Simulation summary

With r²SCAN, we obtain for P→Al substitution (P in place of Al) at the Σ3 (111)[1-10] symmetric tilt GB in CsCl-structure NiAl (replacing Al at the most open boundary site, coverage of one solute atom per 0.57 nm²) (remark: not checked against measurements) an E_seg relative to a substitutional site in bulk NiAl (negative if bound) of 0.25 eV.